Simulation summary

Calculations on Ti2CrAl5 (P4/mmm) with r2SCAN yield a volume of 15.3 Å³/atom.
With r2SCAN, we obtain for Al<sub>3</sub>O<sub>4</sub> (P6<sub>3</sub>/mmc) a volume of 10.5 Å³/atom.
Calculations on CuFeRu2O6 (C2/m) with r2SCAN+U yield a volume of 11.2 Å³/atom.
Calculations on GaMnSi (I4/mmm) with r2SCAN yield a volume of 14.1 Å³/atom.
With r2SCAN, we obtain for Cu4MgSc4Ti2S12 (R-3m) a volume of 18.3 Å³/atom.
Calculations on As<sub>4</sub>Ge<sub>3</sub>MgNi (P-1) with r2SCAN+rVV10 yield a volume of 21.0 Å³/atom.
With r2SCAN+rVV10, we obtain for Cu3Sb2 (P3) a volume of 19.1 Å³/atom.
With r2SCAN, we obtain for MnSiTi (Pnma) a volume of 14.2 Å³/atom.
With r2SCAN, we obtain for Mn<sub>7</sub>Nb<sub>4</sub>Zr<sub>2</sub> (R-3m) a volume of 16.1 Å³/atom.
With r2SCAN, we obtain for Fe3GaAl (R-3m) a volume of 13.7 Å³/atom.
With r2SCAN, we obtain for Sc3GeSe2 (Immm) a volume of 20.7 Å³/atom.
Calculations on CuGaMn<sub>2</sub> (I4/mmm) with r2SCAN yield a volume of 13.7 Å³/atom.
With r2SCAN+rVV10, we obtain for Cl<sub>7</sub>PrZr (P-1) a volume of 30.2 Å³/atom.
Calculations on NaSmUO5 (P21/c) with r2SCAN yield a volume of 14.6 Å³/atom.
With r2SCAN, we obtain for KCr3MnH12 (P1) a volume of 10.6 Å³/atom.
Calculations on CuGeNiO<sub>4</sub> (Imma) with r2SCAN+U yield a volume of 10.1 Å³/atom.